formula  symmetry  system  theory  remark  result
amorphous indium gallium zinc oxide with an atomic ratio of In:Ga:Zn = 2:1:2  -  O atom (bonded to 2 In and 2 Zn; 3.10 Å from the defect) at an O vacancy holding one H (charge -1; as H on metal; the missing O was bonded to 1 In, 1 Ga and 1 Zn; nearest metals Ga at 1.9 Å, Zn at 1.9 Å, In at 2.2 Å, In at 3.5 Å and Ga at 3.5 Å)  LAK on r2SCAN geometries  such values missed their lab check; a learned potential made the glass; it may ionize in a larger cell; metals trap two of the electrons, and in HSE06 such forms are almost never as stable as charge +1  ¹⁷O C_Q 3.27 MHz
NiSi  Pnma  interstitial Mo  optB86b-vdW on r2SCAN geometries  not checked against measurements; it pushes an atom of Ni off its site  dissolution energy of Mo, referenced to bulk Mo 2.00 eV
Rh(acetylacetonate)(CO)<sub>2</sub> adsorbate on the Rh(211) slab  -  acac: acetylacetonate  r2SCAN+rVV10//rev-vdW-DF2  the same calculation in rev-vdW-DF2 missed its lab check; some starts fell apart, so it may be short-lived; the slab's lower magnetic state isn't used  energy of adsorption (negative = exothermic) -4.77 eV; ΔE<sub>form</sub> (ref. Rh(s), CH<sub>4</sub>(g), H<sub>2</sub>O(g), H<sub>2</sub>(g)) 6.21 eV
alpha-quartz SiO<sub>2</sub>  P3<sub>2</sub>21  copper atom occupying a silicon lattice site, charge 0, spin 3/2, about C2 symmetry, nucleus: O with 2 Si at 1.61 to 1.62 Å, 4.23 Å from the atom with the most spin, mean of 2 alike  DD-PBE0 on HSE06 geometries  -  ¹⁷O isotropic hyperfine coupling constant -0.60 MHz; b(¹⁷O) in A∥ = a + 2b -1.71 MHz; ¹⁷O C<sub>Q</sub> -5.35 MHz; spin-up minus spin-down electron count in the atom's Voronoi cell 0.025 electrons